Computed values

## ordered Hf₀.₆Zr₀.₄C (R3̄m, rhombohedral), uniaxial strain ∥ [0001]: +2%
SCAN results
density of states within about 0.2 eV of the Fermi level: 0.130 states/eV per atom